orthorhombic ZrGeSi (No. 63); r2SCAN meta-GGA; ρ_calc: 6.06 g/cc; signed distance to the hull of all other phases (positive above): 9 meV atom⁻¹; energy of cohesion: 5.39 eV/atom; Fermi-level density of states: 0.20 per eV per atom
hexagonal LaAgSi (No. 189), (11-21) face; PET-MAD (on structures that it relaxed, not DFT); energy barrier for dissociating gaseous NH3 on the surface from a machine learning force field (MLFF), with structures optimised by the same model: 0.00 eV; energy barrier for NH3(ads) dissociation from a machine learning force field (MLFF), with structures optimised by the same model: 0.58 eV
4H-SiC crystal grown at 1900 °C (anion share 0.8) with Al incorporated at 10^19.05 cm⁻³; VASP (PBEsol with hybrid band edges); log10 of the hole concentration in cm⁻³: 16.67; acceptor energy level: 0.354 eV; log₁₀(compensating charge density/cm⁻³): 15.63; log10 of the solid solubility limit in atoms/cm³: 19.93; supersaturation (μ − μ_sat): -0.654 eV
InP doped with beryllium to a concentration of 2×10¹⁴ cm⁻³ at a strain of +0.5%; VASP (r2SCAN) (remark: the next with an even envelope); level spacing ΔE (ground to next level): 22.9 meV
orthorhombic NaNi3O6 (No. 63); r2SCAN+U; ρ_calc: 4.25 g/cc; signed distance to the hull of all other phases (positive above): 14 meV atom⁻¹
orthorhombic K2Cu5Te5 (No. 63); r2SCAN+rVV10; E_form: -0.42 eV/atom
cubic ThPb3 (No. 221); DFT (PBE); ρ_calc: 11.89 g/cc; signed distance to the hull of all other phases (positive above): -7 meV atom⁻¹; energy of cohesion: 4.01 eV/atom; Fermi-level density of states: 0.85 per eV per atom; vs experimental value: density = 12.31 g/cm³ (L12, X-ray density, X-ray powder diffraction)
tetragonal LaPtAgSn2 (No. 129), (101) face; RPBE; E_ads(C) from RPBE: 3.07 eV; E_ads of CH3 (RPBE): 0.93 eV; RPBE adsorption energy difference ΔE_C − ΔE_CH3: 2.15 eV